First-principles data

| crystal | space group | system | method | remark | result |
|---|---|---|---|---|---|
| bare TiN (100) substrate | - | Si atom (bonded to H and 3 N, and to N of the surface) of intact adsorbed SiH(NMe2)3, at a coverage of 0.86/nm² | RPBE ΔSCF on r²SCAN+rVV10 geometries | its lab check passed, but had no case like this; the hole is probably overscreened in this small cell | core-level Si 2p3/2 binding energy (from the Fermi level, calibrated to one measured line) 102.17 eV |
| amorphous TiO2 with 4.1 OH per nm² | - | reaction O-H* + MoCp2H2 → O-MoH(C5H5)2* + H2 (MoCp2H2 = bis(cyclopentadienyl)dihydridomolybdenum), 1.46 nm² cell, gas at 10 Pa | transition-state theory on rev-vdW-DF2//r²SCAN+rVV10 | this method missed its lab check on sticking probabilities; one patch of a glass that a learned potential made | Arrhenius activation energy of the reaction from the adsorbed state (250 °C) 1.31 eV; log10 of the rate constant of the reaction from the adsorbed state in s⁻¹ (250 °C) 1.1; log10 of the reverse rate constant in s⁻¹ (250 °C) 5.7; log10 of the reaction probability per collision (250 °C) -5.7 |
| a-GaZnO (Ga:Zn = 1:1) | - | O atom (bonded to 2 Ga and 2 Zn; 2.68 Å from the defect) at an O vacancy (charge 0; the missing O was bonded to 3 Ga; nearest metals Ga at 1.5 Å, Ga at 1.7 Å, Ga at 2.7 Å, Zn at 3.1 Å and Zn at 3.2 Å) | LAK on r²SCAN geometries | such values missed their lab check; a learned potential made the glass | quadrupole coupling C_Q of ¹⁷O -1.69 MHz |
| gas-phase dissociation Ga(C5Me5)Me2 → GaMe2 + C5Me5 | - | - | r²SCAN-D4//ωB97X-D3(BJ) | not checked against measurements | bond dissociation energy at 0 K 2.51 eV |
| FSG (SiOF) with 7 at.% F (modeled as Si36F8O68) | - | reaction Si-F + H2O → Si-OH + HF of one molecule with one Si-F bond, attack at Si bearing 1 F and 3 O, leaving F attached to 1 Si, at one 1.58 Å bond selected for a low-energy TS | PBE0-D3(BJ) on r²SCAN+rVV10 geometries | barely checked against measurements; the glass is a bond-switching model; probably about 0.2 eV too low, to judge by coupled cluster on molecules | transition-state energy (relative to the free gas and the empty glass) 0.78 eV; activation barrier (from the molecule's lowest state beside the bond) 0.40 eV |
| Cu5 cluster adsorbed on clean NiAl(110) | - | not reacted with the substrate | RPBE | the same calculation in r2SCAN+rVV10 missed its lab check | energy of the heaped or upright form less the flat-lying form 0.43 eV |
| Cu2O(100) with 5.6 bridging OH per nm² (a model of copper's native oxide) | - | reaction O-H* + Hf(OtBu)4 → O-Hf(OtBu)3* + tBuOH (Hf(OtBu)4 = tetrakis(tert-butoxo)hafnium), 1.43 nm² cell | optB88-vdW//r²SCAN+rVV10 | r2SCAN+rVV10 missed its lab check on barriers; crowded by its periodic images; includes a rearrangement of the surface | activation barrier (from the adsorbed state) 0.37 eV |
| HF2⁻ attack on Si(GeH3)F2–H (molecular model of SiGe) in water with rupture of the Si–H bond | - | 3 additional explicit H₂O, etchant at 1 mol L⁻¹, associative reaction path | LC-ωPBE-D3(BJ)/SMD//B3LYP-D4 | this method missed its lab check; in ωB97M-V/SMD it lies below a neighboring minimum, so is no barrier from that side | Gibbs energy of the first transition state relative to the separated reactants (Si-F forms, 25 °C) 24.1 kJ/mol |
| α-aluminum oxide | R-3c | interstitial iron, charge 0, spin 1, about S6 symmetry, nucleus: Al with 6 O at 1.84 to 1.98 Å, 3.68 Å from the atom with the most spin, mean of 6 alike | HSE06 hybrid DFT | - | quadrupole coupling eQVzz/h of ²⁷Al -3.37 MHz; field-gradient asymmetry η 0.67; net spin on the atom (in its Voronoi cell) 0.001 electrons; net p spin on the atom (in its PAW sphere) 0.001 electrons |
| first intermediate in the aqueous cleavage of the Si-O bond of SiF3-OSi(OH)3 (a cluster model of SiO2) by water (helped by NH3) | - | 3 further explicit waters, etchant at 1 mol/L, associative path; at this point: adduct | B3LYP-D4/C-PCM | - | Si-O distance (bond to the leaving group) 1.619 Å |
| Hf in place of one Ru atom 0.7 Å below the Ru(10-10) surface | - | - | RPBE on rescaled rev-vdW-DF2 geometries | the same calculation in rev-vdW-DF2 missed its lab check on pure metals | substitution energy (Hf taken from solid Hf, Ru returned to solid Ru) -1.46 eV; segregation energy (from the like site 4.6 Å deep, negative if this site is favored) -0.80 eV |
| InGaZnO4 | P2/m | Li on Zn's site next to N on O's site, Ga and Zn ordered in rows, charge -1, spin 1/2, on the O site with 2 Ga and 2 Zn at a mean 2.03 Å, about Cs symmetry, nucleus: Ga with 4 O at 1.88 to 2.09 Å and 1 N at 1.90 Å, 1.9 Å from the atom with the most spin, mean of 2 alike | PBEsol on HSE06 geometries | - | quadrupole coupling eQVzz/h of ⁶⁹Ga -21.1 MHz; net spin on the atom (in its Voronoi cell) -0.006 electrons |